DFT results

DFT-LDA predicts that SeSn2Te (Cm, No. 8) (using the Pb2SeTe cell parameters) (remark: doubtful: the gap is so narrow that the bands may be inverted) has a mean electron mass of 0.17 electron masses.
GGA-PBEsol predicts that tetragonal potassium niobate ((110) in-plane biaxial strain of +2%, no out-of-plane cell relaxation) (remark: doubtful) has a mean electron mass of 0.40 electron masses.
GGA-PBEsol predicts that AlCsSe2 (C2/c, No. 15) (remark: doubtful: two programs disagree under PBEsol) has a mean electron mass of 0.26 electron masses.
WC gives Cd2HgZnS4 (P1) a mean electron mass of 0.11 electron masses.